First-principles data

When a (010)-oriented surface of orthorhombic TiSi (titanium monosilicide) [#65] (8.4 Å film) is calculated with AM05, the work function φ is 3.28 eV.
We ran rev-vdW-DF2 on the (11-20) surface of HfNbCN [R3m] (6.3 Å film) and found that its work function φ is 3.91 eV.
We ran vdW-DF-cx on a (001)-oriented surface of tetragonal Ga2Co [#123] (22.8 Å film) and found that its work function φ is 4.05 eV.
When the (110) surface of NbP [I41md] (4.7 Å film) is calculated with rSCAN, the work function φ is 4.73 eV.
When a (0001)-oriented surface of hexagonal SnMn3 [#194] (8.6 Å film) is calculated with r²SCAN (remark: doubtful), the work function φ is 4.14 eV.
When a 2D sheet of monoclinic ordered W0.25Mo0.75Se0.5Te1.5 [#6] (2 layers) is calculated with PBE+D3(BJ) (remark: doubtful), the work function φ is 4.76 eV.
We ran GGA-PBE on Sb substituting for S in a sheet of WS2 (under -2% of biaxial strain in its plane, 1 in 24) (remark: doubtful) and found that its work function φ is 5.42 eV.
When a (110)-oriented slab of Cu (copper) (about 11 Å thick) is calculated with r²SCAN, the work function φ is 4.37 eV.
We ran GGA-PBE on the (110) surface of B2 IrAl [Pm-3m] (6.3 Å film) and found that its work function φ is 5.13 eV.
When a (10-11)-oriented surface of hexagonal Co6TiGe6 [#191] (11.4 Å film) is calculated with r²SCAN, the work function φ is 4.93 eV.
When the (010) surface of CoPtCu5 [Cm] (6.5 Å film) is calculated with GGA-PBEsol, the work function φ is 4.63 eV.
We ran RPBE on a (110)-oriented slab of Zn2NiPt (about 9 Å thick ({101} on the underlying tetragonal axes), with Co for the outermost Ni) (remark: doubtful) and found that its work function φ is 4.01 eV.
When a (010)-oriented surface of orthorhombic indium monosulfide [#58] (16.0 Å film) is calculated with r²SCAN, the work function φ is 4.49 eV.
We ran GGA-PBEsol on the (10-10) surface of NbW2 [P-3m1] (15.6 Å film) and found that its work function φ is 4.28 eV.
We ran r²SCAN on a (101)-oriented surface of tetragonal Pb2Pd [#140] (6.7 Å film) and found that its work function φ is 3.98 eV.
We ran GGA-PBE on a (0001)-oriented surface of covellite copper(II) sulfide [#194] (5.4 Å film) and found that its work function φ is 4.60 eV.